{"formula": "a-SiO2 terminated by OH at an areal density of 4.1 nm⁻²", "case": "band of the Si-O stretch of O bonded to Hf and Si (mixed with the bend of OH bonded to Si; 2 modes per cell) at the reacting site before the step O-H* + O-Hf(NEtMe)3* → (O)2Hf(NEtMe)2* + HNEtMe (earlier: Hf(NEtMe)4 binds at O-H and loses NEtMe as HNEtMe), 1.5 nm² cell", "xc": "rev-vdW-DF2", "remark": "such values missed their lab check in r2SCAN+rVV10; one small patch, and a learned potential made the glass", "harmonic vibrational frequency (intensity-weighted average) [cm-1]": 960}